## CdZnTe2 (P3m1), (11-20) surface, 8.8 Å film
DFT (LDA) results
ionization energy: 5.48 eV

## ordered TaAs0.5P0.5(010) surface (Imm2), 3.4 Å slab
DFT (r2SCAN) results
ionization energy: 4.95 eV

## monoclinic HfO2 (P21/c), (010) surface, 7.8 Å film
HSE06@PBE results
ionization energy: 5.00 eV

## RbO(100) surface (Immm), 8.3 Å slab
DFT (PBE) results
ionization energy: 1.86 eV